{"compound": "Pt3Ge2", "space_group": "Cmcm, no. 63", "method": "r²SCAN", "remark": "not checked against measurements; the lattice has imaginary phonons at 295 K in one or more functionals", "Pt-s fraction of the projected DOS at the Fermi energy [%]": 6, "Pt p-state weight in the summed PDOS at E_F [%]": 3, "PDOS_Pt-d(E_F)/ΣPDOS(E_F) [%]": 52, "Ge-s fraction of the projected DOS at the Fermi energy [%]": 9, "Ge p-state weight in the summed PDOS at E_F [%]": 30}